## the reaction AlI3* → AlI2* + I* on Al/Ni-terminated NiAl(110) precovered with 2.4 acac per nm², 1.64 nm² cell, acac: acetylacetonate
rev-vdW-DF2 results
remark: the saddle has no imaginary mode on a rigid slab; DFT didn't follow the whole path
TS Al···I distance (bond cleavage): 3.33 Å
net adsorbate charge at the transition state from Bader analysis: -0.22 e
ZPE correction to the forward barrier: 0.00 eV